Calculations on a (110) slab of Ba4Mg5Y (approximately 12 Å thick, indexed in the ordered unit cell, with Ca on the outermost Ba sites) with vdW-DF2 yield a mean density of states in a window of roughly ±0.2 eV centred on E_F of 1.062 states/eV per atom.

With DFT-LDA, we obtain for a (10-10) film of K2AlF6 (about 10 Å thick (on the ordered crystal's own axes)) a mean density of states in a window of roughly ±0.2 eV centred on E_F of 1.448 states/eV per atom.

With DFT (PBEsol), we obtain for an isolated sheet of Mn2CoO6 a maximum atom-resolved spin moment of 2.455 μB.

With BEEF-vdW, we obtain for Ga(i)^0 in orthorhombic MgZn6Ga2 in Immm, #71 (27-atom supercell) a mean density of states in a window of roughly ±0.4 eV centred on E_F of 0.297 states/eV per atom.

Calculations on the (10-10) surface of Ti2InN in P63/mmc (5.3 Å film) with r2SCAN meta-GGA yield a WF of 4.04 eV.

Calculations on Mo(Pt)^0 in tetragonal Mo2CrPtN in P4/mmm, #123 (30-atom supercell, referenced to the pure elements) with SevenNet-0 (machine-learned potential) yield an E_form of 0.31 eV.

Calculations on Ni(Co) in orthorhombic MoIr2Co in Cmcm, #63 (1 out of 8) with PET-OMat-S (machine-learned potential) yield a substitutional energy of 0.10 eV.

With DFT (PBEsol), we obtain for a neutral Pt vacancy (site 5 of 5) in Pt5Cu4 in P1 (36-atom cell, Pt-rich) an E_form of 1.61 eV.

Calculations on an isolated sheet of rhombohedral NbPo2H in R3m, #160 (1 monolayer) with r2SCAN+D3(BJ) yield an IP of 4.52 eV.

Calculations on monoclinic Ru3Cu8 in C2/m, #12 with optPBE-vdW yield a mean density of states in a window of roughly ±0.4 eV centred on E_F of 0.988 states/eV per atom.

With DFT-LDA, we obtain for triclinic SnHgS2(100) surface in P-1, #2 (11.2 Å slab) a WF of 5.37 eV.

With r2SCAN+D3(BJ), we obtain for monoclinic copper aluminum selenide (CuAlSe2) in C2, #5 a K_0 of 32 GPa. Experiment gives CuAlSe2 (chalcopyrite, I-42d) a bulk modulus of 84 GPa.

Calculations on Se(Sb) in hexagonal Sr3BSbO3 in P6_3/mmc, #194 (1 out of 6) with DFT (PBEsol) (remark: doubtful: the moment doesn't fit the electron count, so bands are partly filled on this k-mesh) yield a total magnetization of the cell of 0.889 μB and a maximum atom-resolved spin moment of 0.019 μB.

Calculations on monoclinic SrYO4 in C2/m, #12 with SevenNet-l3i5 (machine-learned potential) yield a ΔH_f of -2.35 eV atom⁻¹.

With DFT (PBEsol), we obtain for orthorhombic Ca3In3Sn2(010) surface in Cmcm, #63 (11.6 Å slab) a mean density of states in a window of roughly ±0.2 eV centred on E_F of 0.459 states/eV per atom.

Calculations on orthorhombic KCuS(001) surface in Pnma, #62 (15.5 Å slab) with r2SCAN meta-GGA yield an IP of 3.66 eV.

With TM, we obtain for the (100) surface of IrB2 in Pmmn (6.3 Å film) a WF of 5.09 eV.

Calculations on orthorhombic LaThPt4Si4 in Cmmm, #65 with SevenNet-l3i5 (machine-learned potential) yield a K_0 of 144 GPa.

With r2SCAN meta-GGA, we obtain for Cd(Hg) in monoclinic Cu2HgSiSeTe3 in Cm, #8 (1 out of 4) a substitutional energy of -0.72 eV.

With PET-OMat-S (machine-learned potential), we obtain for tetragonal Ni4CuAl3 in P4/mmm, #123 an elastic tensor component C44 of 113.7 GPa and a Poisson's ratio ν_H in the Hill approximation of 0.361.

With DFT (PBEsol), we obtain for C14 Laves phase UNi2(10-10) surface (4.2 Å slab) an average nearest-neighbor distance ⟨d_NN⟩ of 2.518 Å, a separation of the film's two opposite outermost atomic planes of 2.738 Å and a shortest nearest-neighbor distance of 2.373 Å.

Calculations on Si2Sb2Te3S3 in P1 with PBEsol+D3(BJ) (remark: doubtful: it includes the strain energy of another functional's geometry) yield a ΔH_f of -0.26 eV atom⁻¹.

With DFT (PBEsol), we obtain for Sn(Ti) in baddeleyite-type titanium(IV) oxide in P2_1/c, #14 (1 out of 8) a computed max. energy gap near E_F of 2.325 eV and a computed electronic gap between occupied and empty levels of 2.325 eV. Experimentally, undoped TiO2 (phase not stated) has a band gap of 3.0 eV (298 K).

With r2SCAN+D3(BJ)-ATM+SOC, we obtain for orthorhombic CaPtAl(100) surface in Pnma, #62 (10.6 Å slab) (remark: doubtful: it includes the strain energy of another functional's geometry) an E_surf of 1.49 J/m2.